1. Ga2Sc3N5 in #139: DFT-HSE06 ρ 5.348 g/cm³, avg. NN distance rNN 2.158 Å, lattice constant a 3.122 Å, lattice parameter c 21.94 Å, mean distance between the scandium site and the 6 closest atoms 2.209 Å